Relaxed structures from a DFT study of interstitial O in Bi3SbTe6 (R-3m)

They can include metastable forms and reference structures, such as a clean host or a free molecule. Learned potentials proposed many of the starting structures, and made any amorphous part.

A periodic cell (Bi18OSb6Te36), relaxed in DD-RSH-CAM with forces of up to 0.12 eV/Å left:
61
Lattice="-4.3691 -2.5225 -10.4233 8.7383 5.045 -10.4233 0 -15.1351 0" pbc="T T T"
Sb 4.354 -7.598 -18.866
Bi 4.301 -0.029 -18.819
Te 2.048 -13.944 -17.126
Te 4.332 -10.022 -17.112
Te 2.257 -6.399 -17.097
Te 4.367 -2.512 -17.011
Te -0.049 -12.666 -14.196
Te 4.367 -12.591 -14.241
Te 2.219 -8.777 -14.188
Te 6.463 -8.769 -14.206
Te -0.002 -5.047 -14.195
Te 4.355 -5.011 -14.23
Te 2.125 -1.192 -14.172
Te 6.604 -1.177 -14.166
Sb 0.009 -15.082 -12.478
Bi -2.231 -11.353 -12.457
Bi 2.183 -11.375 -12.496
Sb 4.366 -7.533 -12.499
Bi -2.175 -3.75 -12.485
Bi 2.209 -3.739 -12.46
Bi 6.533 -3.746 -12.499
Bi 4.352 0.061 -12.457
Bi 6.525 -11.325 -12.443
Bi -0.012 -7.625 -12.43
Te 4.349 -9.921 -10.563
Te 2.1 -13.861 -10.529
Te -2.21 -13.871 -10.445
Te -0.034 -10.083 -10.436
Te 8.724 -10.071 -10.421
Te -2.213 -6.297 -10.435
Te 2.163 -6.263 -10.434
Te 6.538 -6.291 -10.432
Te 0.034 -2.471 -10.361
Te 4.356 -2.493 -10.397
Te 8.698 -2.51 -10.399
Te 6.5 1.295 -10.403
Sb 4.269 -12.49 -8.495
Bi -2.243 -8.827 -8.385
Bi 2.126 -8.78 -8.363
Bi 6.499 -8.82 -8.408
Bi 4.327 -5.078 -8.42
Sb -0.068 -5.048 -8.431
Bi -2.205 -1.273 -8.366
Bi -0.04 -12.647 -8.349
Bi 2.171 -1.325 -8.254
Bi 6.545 -1.352 -8.244
O 3.879 0.908 -7.68
Te -2.267 -11.384 -6.68
Te 2.177 -11.303 -6.689
Te -0.039 -7.472 -6.675
Te 2.054 -3.878 -6.691
Te -2.161 -3.818 -6.685
Te -0.034 -15.136 -6.574
Te 4.337 -7.566 -6.624
Te 4.365 -0.388 -6.264
Te 2.217 -13.842 -3.805
Te -0.037 -10.068 -3.812
Te 2.082 -6.261 -3.724
Te -0.006 -2.567 -3.735
Bi -0.002 -12.588 -2.087
Sb -0.017 -4.997 -2.01

A periodic cell (Bi18OSb6Te36, charge -1, net moment 1 μB), relaxed in DD-RSH-CAM with forces of up to 0.34 eV/Å left:
61
Lattice="-4.3691 -2.5225 -10.4233 8.7383 5.045 -10.4233 0 -15.1351 0" pbc="T T T"
Sb 4.336 -7.58 -18.879
Bi 4.308 -0.013 -18.819
Te 2.019 1.164 -17.163
Te 4.324 -10.023 -17.122
Te 2.248 -6.365 -17.124
Te 4.363 -2.501 -16.995
Te -0.069 -12.665 -14.205
Te 4.356 -12.593 -14.247
Te 2.21 -8.767 -14.185
Te 6.46 -8.76 -14.212
Te -0.011 -5.03 -14.21
Te 4.35 -4.999 -14.214
Te 2.125 -1.218 -14.166
Te 6.594 -1.185 -14.175
Sb -0.027 -15.099 -12.504
Bi 2.166 -11.364 -12.511
Bi 6.537 -11.324 -12.465
Sb 4.362 -7.543 -12.489
Bi 6.529 -3.741 -12.472
Bi 4.358 0.056 -12.459
Bi -2.256 -11.329 -12.449
Bi -0.019 -7.599 -12.432
Bi 2.196 -3.75 -12.433
Bi -2.144 -3.729 -12.411
Te 2.068 -13.861 -10.555
Te 4.339 -9.929 -10.571
Te -2.218 -13.881 -10.453
Te 6.553 1.288 -10.463
Te -0.04 -10.097 -10.405
Te 8.708 -10.069 -10.419
Te -2.214 -6.306 -10.424
Te 2.159 -6.293 -10.412
Te 6.528 -6.287 -10.431
Te 0.027 -2.475 -10.374
Te 4.352 -2.487 -10.385
Te 8.681 -2.485 -10.392
Sb 4.25 -12.593 -8.586
Bi -2.188 -16.394 -8.375
Bi -0.056 -12.615 -8.371
Bi -2.246 -8.821 -8.366
Bi 6.478 -8.839 -8.391
Bi 4.311 -5.064 -8.402
Sb -0.044 -5.023 -8.421
Bi 2.127 -8.813 -8.349
Bi 6.484 -1.269 -8.195
Bi 2.32 -1.151 -8.147
O 4.008 0.714 -7.9
Te -2.278 -11.385 -6.669
Te 2.216 -11.401 -6.715
Te -0.035 -7.49 -6.658
Te -2.158 -3.811 -6.684
Te 2.067 -3.839 -6.7
Te -0.032 -15.125 -6.565
Te 4.322 -7.568 -6.599
Te 4.402 -0.409 -6.082
Te 2.18 -13.86 -3.804
Te -0.042 -10.055 -3.82
Te 2.108 -6.274 -3.747
Te 0.008 -2.553 -3.741
Bi -0.016 -12.574 -2.083
Sb -0.009 -4.984 -2.037

A periodic cell (Bi18OSb6Te36, charge -2), relaxed in DD-RSH-CAM with forces of up to 0.24 eV/Å left:
61
Lattice="-4.3691 -2.5225 -10.4233 8.7383 5.045 -10.4233 0 -15.1351 0" pbc="T T T"
Sb 4.405 -7.595 -18.834
Bi 4.287 -0.031 -18.796
Te 4.33 -10.022 -17.116
Te 2.271 -6.332 -17.135
Te 4.413 -2.545 -17.066
Te 2.138 1.234 -17.075
Te 0.02 -12.667 -14.259
Te 4.432 -12.574 -14.313
Te 2.153 -1.214 -14.257
Te 6.485 -8.77 -14.15
Te 2.264 -8.725 -14.208
Te 0.001 -5.071 -14.2
Te 4.369 -5.082 -14.16
Te 6.681 -1.244 -14.21
Bi 2.239 -11.347 -12.553
Bi 4.403 0.048 -12.553
Bi -2.155 -11.355 -12.502
Bi 2.195 -3.756 -12.503
Sb 0.041 0.023 -12.528
Bi 6.561 3.787 -12.483
Bi 0.01 -7.602 -12.436
Sb 4.384 -7.59 -12.402
Bi -2.129 -3.754 -12.443
Bi 6.529 -3.757 -12.436
Te 2.186 1.262 -10.758
Te 4.36 -10.089 -10.477
Te 6.549 1.252 -10.474
Te -2.118 -13.885 -10.423
Te -4.317 -10.114 -10.444
Te 0.056 -10.148 -10.428
Te -2.18 -6.308 -10.44
Te 6.555 -6.301 -10.44
Te 2.189 -6.248 -10.443
Te 0.024 -2.458 -10.421
Te 4.348 -2.445 -10.43
Te 8.721 5.035 -10.436
Bi -2.155 -8.863 -8.413
Bi 6.486 -8.884 -8.372
Bi 2.189 -8.757 -8.431
Sb -0.006 -5 -8.41
Bi 4.354 -5.002 -8.414
Bi -2.244 -1.294 -8.397
Bi 6.618 -1.295 -8.43
Bi 0.201 -12.794 -8.134
Bi 2.128 -0.997 -8.134
Sb 3.881 2.241 -8.088
O 2.15 1.242 -7.692
Te -2.238 -11.395 -6.697
Te 0.022 -7.48 -6.712
Te -2.147 -3.849 -6.694
Te 2.121 -3.808 -6.697
Te 4.369 -7.519 -6.64
Te 2.182 -11.098 -6.495
Te 4.586 -0.13 -6.496
Te -0.251 -0.145 -6.409
Te -0.022 -10.078 -3.773
Te 2.196 1.268 -3.806
Te 2.152 -6.287 -3.737
Te 0.019 -2.612 -3.727
Bi 0.052 -12.58 -2.02
Sb -0.014 -5.021 -1.978

A periodic cell (Bi18OSb6Te36, charge -3, net moment 1 μB), relaxed in DD-RSH-CAM with forces of up to 0.11 eV/Å left:
61
Lattice="-4.3691 -2.5225 -10.4233 8.7383 5.045 -10.4233 0 -15.1351 0" pbc="T T T"
Sb 4.368 -7.511 -18.85
Bi 2.472 -11.547 -18.563
Bi 4.355 0.335 -18.554
O 4.335 2.499 -18.069
Te 2.248 -6.311 -17.098
Te 4.359 -9.749 -16.961
Te 4.345 -2.515 -17.02
Te 1.829 -14.074 -16.901
Te 0.103 -5.076 -14.339
Te 4.336 2.502 -14.252
Te -0.006 -12.668 -14.167
Te 6.507 -8.783 -14.244
Te 4.381 -5.135 -14.154
Te 2.14 -1.237 -14.171
Te 2.216 -8.784 -14.14
Te 6.608 -1.251 -14.137
Bi -2.182 -11.373 -12.466
Sb 4.391 -7.572 -12.465
Bi -2.146 -3.768 -12.548
Bi 2.166 -3.766 -12.47
Bi 6.559 3.784 -12.541
Sb -0.014 -15.135 -12.426
Bi 2.229 -11.32 -12.43
Bi -0.044 -7.503 -12.425
Bi 6.587 -3.848 -12.428
Bi 4.416 0.023 -12.428
Te -2.214 -13.906 -10.452
Te 2.14 -13.898 -10.439
Te -0.013 -10.073 -10.435
Te 4.428 -10.119 -10.413
Te 6.605 -6.362 -10.43
Te 2.236 -6.335 -10.447
Te -2.213 -6.223 -10.426
Te -0.042 -2.529 -10.447
Te 4.376 -2.54 -10.434
Te 6.56 1.328 -10.408
Bi -0.074 -12.666 -8.398
Bi 2.236 -8.848 -8.382
Bi -2.233 -8.736 -8.385
Sb 0.051 -5.077 -8.42
Bi 4.426 -5.132 -8.38
Bi 2.1 -1.294 -8.398
Bi 6.56 -1.209 -8.373
Sb 4.287 2.476 -8.366
Bi -2.538 -1.465 -8.192
Te 2.156 -11.389 -6.677
Te -2.249 -11.325 -6.709
Te 0.033 -7.508 -6.679
Te 2.171 -3.846 -6.705
Te 4.322 0 -6.669
Te -0.049 -15.162 -6.638
Te 4.369 -7.597 -6.604
Te -1.897 -3.958 -6.535
Te 0.022 -9.994 -3.905
Te 2.275 -13.819 -3.806
Te 0.023 -2.587 -3.819
Te 2.114 -6.25 -3.732
Bi 0.022 -12.593 -2.123
Sb 0.008 -5.019 -2.039
Te 0.054 0.029 -0.331
Te -0.001 -7.505 -0.022

A periodic cell (Bi18OSb6Te36, charge +2), relaxed in DD-RSH-CAM with forces of up to 0.19 eV/Å left:
61
Lattice="-4.3691 -2.5225 -10.4233 8.7383 5.045 -10.4233 0 -15.1351 0" pbc="T T T"
Sb 4.453 -7.605 -18.907
Bi 4.348 0.026 -18.784
Te 2.135 -13.871 -17.065
Te 4.373 -9.983 -17.074
Te 2.222 -6.306 -17.05
Te 4.355 -2.501 -17.016
Te -0.009 -5.411 -15.015
Te -0.004 -12.626 -14.181
Te 4.418 -12.576 -14.239
Te 2.278 -8.848 -14.192
Te 6.493 -8.764 -14.184
Te 4.251 -5.064 -14.158
Te 2.123 -1.167 -14.158
Te 6.624 -1.181 -14.165
O -0.02 -4.31 -13.353
Bi 0.015 -7.652 -12.67
Sb 0.042 -15.051 -12.521
Bi 6.594 -11.312 -12.457
Sb 4.379 -7.507 -12.469
Bi 6.513 -3.772 -12.457
Bi 4.404 0.088 -12.472
Bi -2.222 -11.354 -12.444
Bi 2.24 -11.351 -12.434
Bi 2.069 -3.665 -12.319
Bi -2.056 -3.645 -12.341
Te 0.003 -10.002 -10.506
Te 2.185 -13.849 -10.363
Te 4.401 -10.071 -10.424
Te -2.137 -6.26 -10.391
Te 2.17 -6.274 -10.416
Te 6.529 -6.283 -10.436
Te -4.311 -2.502 -10.427
Te 4.278 -2.503 -10.441
Te 8.698 -2.523 -10.429
Te 6.563 1.287 -10.427
Te -2.217 -13.853 -10.343
Te 0.023 -2.434 -10.307
Sb -0.108 -5.097 -8.477
Sb 4.364 -12.563 -8.398
Bi -2.236 -8.835 -8.366
Bi 2.171 -8.806 -8.375
Bi 4.313 -5.062 -8.42
Bi -2.196 -16.385 -8.268
Bi 0.016 -12.598 -8.335
Bi 6.51 -8.804 -8.326
Bi 2.199 -1.182 -8.275
Bi 6.556 -1.219 -8.322
Te -2.287 -11.365 -6.673
Te 2.262 -11.339 -6.656
Te -0.033 -7.493 -6.7
Te 0 -15.071 -6.556
Te 4.34 -7.551 -6.61
Te -2.121 -3.835 -6.644
Te 2.145 -3.806 -6.591
Te 4.4 0.123 -6.626
Te -0.053 -10.046 -3.813
Te 2.086 -6.346 -3.781
Te 2.255 -13.773 -3.736
Te 0.124 -2.551 -3.699
Bi -0.014 -12.557 -2.082
Sb -0.002 -5.013 -2.051

A periodic cell (Bi18OSb6Te36, charge -4), relaxed in DD-RSH-CAM with forces of up to 0.12 eV/Å left:
61
Lattice="-4.3691 -2.5225 -10.4233 8.7383 5.045 -10.4233 0 -15.1351 0" pbc="T T T"
Sb 4.398 -7.537 -18.85
Bi 2.492 -11.55 -18.572
Bi 4.382 0.328 -18.555
O 4.337 2.489 -18.082
Te 2.217 -6.318 -17.055
Te 4.336 -2.53 -16.99
Te 1.818 -14.071 -16.879
Te 4.33 -9.747 -16.913
Te 0.143 -5.095 -14.408
Te 4.339 2.503 -14.253
Te 0.007 -12.675 -14.198
Te 2.213 -8.773 -14.158
Te 6.51 -8.788 -14.241
Te 4.393 -5.139 -14.158
Te 2.176 -1.238 -14.221
Te 6.616 -1.25 -14.138
Bi -2.172 -11.379 -12.498
Sb 4.379 -7.568 -12.462
Bi -2.126 -3.782 -12.546
Bi 2.169 -3.754 -12.519
Bi 6.566 3.776 -12.53
Sb -0.051 -15.125 -12.402
Bi 2.225 -11.311 -12.443
Bi -0.054 -7.482 -12.428
Bi 6.597 -3.852 -12.425
Bi 4.408 0.01 -12.444
Te -2.212 -13.905 -10.467
Te 2.143 -13.896 -10.443
Te -0.023 -10.063 -10.447
Te 4.42 -10.117 -10.412
Te 6.591 -6.358 -10.424
Te 2.217 -6.318 -10.441
Te -2.232 -6.205 -10.406
Te -0.039 -2.526 -10.45
Te 4.376 -2.549 -10.439
Te 6.563 1.319 -10.407
Bi -0.068 -12.661 -8.405
Bi 2.23 -8.834 -8.386
Bi -2.243 -8.724 -8.385
Sb 0.043 -5.05 -8.396
Bi 4.431 -5.134 -8.362
Bi 2.1 -1.289 -8.408
Bi 6.561 -1.234 -8.348
Sb 4.302 2.483 -8.35
Bi -2.545 -16.598 -8.173
Te 2.144 -11.383 -6.68
Te -2.248 -11.327 -6.719
Te 0.024 -7.503 -6.668
Te 2.152 -3.829 -6.698
Te 4.319 -0.008 -6.662
Te -0.048 -15.148 -6.633
Te 4.362 -7.6 -6.596
Te -1.922 -3.95 -6.484
Te 0.031 -9.997 -3.938
Te 2.125 -6.248 -3.752
Te 0.038 -2.593 -3.811
Te 2.269 1.308 -3.787
Bi 0.006 -12.598 -2.122
Sb 0.015 -5.028 -2.037
Te 0.073 0.03 -0.34
Te 0.006 -7.524 -0.019
